Relaxed structures from a DFT study of the gas-phase insertion SnCl2 + SiF2 → Sn(SiClF2)Cl

They can include metastable forms and fragments. Learned potentials proposed many of the starting structures.

A free molecule (2 Cl, 2 F, 1 Si and 1 Sn atoms, singlet), relaxed in ωB97X-D3(BJ):
6
pbc="F F F"
Sn -0.671 1.678 1.1
Cl 1.521 2.291 0.508
F -1.346 -1.757 0.283
Si -0.255 -0.636 -0.049
F 1.155 -1.325 0.215
Cl -0.403 -0.25 -2.058

The reactants' complex (2 Cl, 2 F, 1 Si and 1 Sn atoms, singlet), relaxed in ωB97X-D3(BJ):
6
pbc="F F F"
Sn -0.632 1.311 -0.61
Cl 0.113 0.491 1.657
Cl -2.871 0.693 -0.296
F 2.267 -0.292 -0.233
Si 1.145 -1.316 0.349
F -0.021 -0.887 -0.867
